DFT results

Yb<sub>2</sub>Ti<sub>2</sub>O<sub>7</sub> (Fd-3m, cubic) by LAK → G<sub>iso</sub> 108 GPa, Young's modulus of a randomly oriented polycrystal 274 GPa, effective isotropic Poisson ratio 0.273, elastic tensor component C<sub>11</sub> 362 GPa, elastic tensor component C<sub>12</sub> 120 GPa, elastic tensor component C<sub>13</sub> 120 GPa
Ag2WO4 (Pnn2) by DFT (r2SCAN) → formation energy from the elements -1.41 eV atom⁻¹; vs lab value: Ag2WO4 (phase not stated): formation enthalpy -221.2 kcal/mol (298 K)